Q: What does AMSET without the carriers' screening of phonons (r2SCAN's bands fitted to HSE06's, with spin-orbit coupling) give for beta-As₂Te₃ [R-3m] (temperature: 300, bands: hse06, carriers: holes, doping: 19)?
A: The relative contribution of polar optical phonons to hole scattering in the pure crystal at 300 K is 88 %, the 1/τ_POP (holes, pure crystal, 300 K) is 22.1 per ps, the p-type conductivity at p = 10¹⁹ cm⁻³ and 300 K (AMSET) is 574 S/cm and the Seebeck coefficient calculated with AMSET at 300 K and a hole concentration of 10¹⁹ cm⁻³ is 231 μV K⁻¹.